DFT results

a-InGaZnO4 (cooling rate 270 K/ps), O atom (neighbours Ga at 1.85 Å (which has 4 O), Ga at 1.85 Å (4 O), In at 2.26 Å (5 O); 2.37 Å from the defect) at an O vacancy (charge +2; the missing O was bonded to 2 Ga and 1 Zn; nearest metals Ga at 2.1 Å, Ga at 2.7 Å, Zn at 2.7 Å, Ga at 3.4 Å and Zn at 3.9 Å) by LAK with a full core hole on r2SCAN geometries (remark: such values missed their lab check; a learned potential made the glass) -> shift of the onset of the O K-edge absorption (relative to the same atom without the defect) 0.12 eV, shift of the centroid of the O K-edge absorption (relative to the same atom without the defect) 0.14 eV
Ru2Al3 (I4/mmm, No. 139), randomly placed interstitial N atoms, c = 6.0/100 per lattice site by GGA-PBEsol -> root-mean-square displacement of the atoms from their lattice sites 0.13 Å, largest principal strain against the perfect crystal at equal volume (in any cell, uncertain by up to 2 points) 1.4 %, mean number of Al neighbors of an interstitial 2.1, mean number of Ru neighbors of an interstitial 3.8
aqueous [Mg(C4H3O6)(H2O)4]⁻, octahedral, singlet, ligand bound by 1 alcohol O and 1 alcohol OH, protonated at coordinated alcohol O; ligand, in any protonation state: L-tartrate by B3LYP-D4/C-PCM with no outer waters -> highest harmonic wavenumber 3844 cm-1
amorphous TiSi2O6 network, one CO molecule, at one cell's bottleneck, in a ring of 3 Ti, 4 Si and 7 O atoms, centred 1.93 Å from the nearest atom of the undisturbed glass, closest contact C to O 2.40 Å by rev-vdW-DF2 on r2SCAN+rVV10 geometries (remark: not checked against measurements; a learned potential made the glass) -> barrier to permeation (highest point of the easiest path through the glass, relative to the free gas) 0.86 eV, barrier to diffusion (highest point of the easiest path through the glass, relative to the lowest site) 1.22 eV
AlN (wurtzite), Zn content 16.7% and Si content 16.7% of cation sites, (0001) film, -1% biaxial strain, Al32Zn8Si8N48 SQS cell, homogeneous polarization switching via the h-BN-like structure by GGA-PBEsol (remark: the same calculation in r2SCAN+rVV10 missed its lab check; real films switch at far lower fields) -> intrinsic coercive field from the path's steepest slope (forward) 43.7 MV/cm, intrinsic coercive field from the path's steepest slope (backward) 44.7 MV/cm
tetragonal (P42/nmc) ZrO2 with N on 1.56% and Cl on 1.56% of the anion sites, fully relaxed Zr32O62NCl supercell by r2SCAN+rVV10 -> mean Bader charge of Zr 2.68 e, mean Bader charge of O -1.35 e, mean Bader charge of N -1.69 e, mean Bader charge of Cl -0.70 e
tetragonal (P42/nmc) HfO2 with Al on 12.5% of the cation sites, Si on 6.25% of the cation sites and compensating vacancies on 3.12% of the O sites, stress-free, one quasi-random Hf26Al4Si2O62 cell by LDA (remark: the same calculation in r2SCAN+rVV10 missed its lab check; the tetragonal cell is distorted, and is tetragonal only on average) -> energy relative to the polar Pca21 phase -84.3 meV per formula unit
alpha-Al2O3 (R-3c, No. 167), Al-site Co (Co_Al), charge -1, spin 3/2, about C3 symmetry, nucleus: O with 3 Al at 1.81 to 1.93 Å and 1 Co at 2.14 Å, 2.14 Å from the atom with the most spin, mean of 3 alike by r2SCAN on HSE06 geometries -> quadrupole coupling eQVzz/h of ¹⁷O 2.24 MHz, net spin on the atom (in its Voronoi cell) 0.048 electrons
a-Ga-Zn-O (cation ratio Ga:Zn = 1:2), O atom (neighbours Zn at 1.80 Å (which has 3 O), Ga at 1.89 Å (4 O), Zn at 1.99 Å (5 O), Zn at 2.16 Å (4 O); 3.59 Å from the defect) at an O vacancy (charge +2; the missing O was bonded to 1 Ga and 3 Zn; nearest metals Zn at 2.5 Å, Zn at 2.7 Å, Zn at 2.8 Å, Zn at 2.9 Å and Ga at 3.0 Å), spectrum broadened by 1 eV, photon energies calibrated using the experimental ZnO peak by r2SCAN with half a core hole (remark: not checked against measurements; a learned potential made the glass; includes a lasting rearrangement of the glass) -> peak cross-section of the O K-edge absorption (1st of 3 peaks) 1.08 Mb, peak cross-section of the O K-edge absorption (2nd of 3 peaks) 1.08 Mb, peak cross-section of the O K-edge absorption (3rd of 3 peaks) 0.43 Mb
uncovered (0001) face of ruthenium, band of the C-O stretch of CO bonded to Ru (one mode per cell) at the reacting site after the step CoCp(CO)2 → Co(C5H5)(CO)* + CO*, 1.0 nm² surface cell by rev-vdW-DF2 (remark: the product may have lower forms) -> mean length of the stretching bonds 1.166 Å
C dangling bond (backed by three Si, a C adatom over a second-layer C) with added Cl near the interface of SiO2 on the polar faces of 4H-SiC, a-SiO2, 0.4 Å from interface 1 with the Si-terminated (0001) face of 4H-SiC by HSE (remark: one site in one model; the site was built around H, so may be tight; a lower structure may be missing; the passivant also bonds to other atoms; the defect moves or rebonds away from this site; not checked against measurements) -> binding energy (positive if bound) relative to a free Cl atom (Fermi level at the VBM of 4H-SiC) 2.28 eV
Si–Cl bond scission via acid hydrolysis with H3O⁺(aq) in the post-halogen-etch silicon model cluster Si(SiH3)3–Cl, 1 further explicit water, etchant at 1 mol/L, direct path with no adduct by ωB97M-V/C-PCM//B3LYP-D4 (remark: this method missed its lab check; the change with temperature is unreliable; rough, as its top isn't a saddle; with so few waters the barrier may be far off) -> log10 of the Eyring rate per bond in s⁻¹ (80 °C, 1 mol/L of etchant) -6.2, log10 of the Eyring rate per bond in s⁻¹ (160 °C, 1 mol/L of etchant) -4.0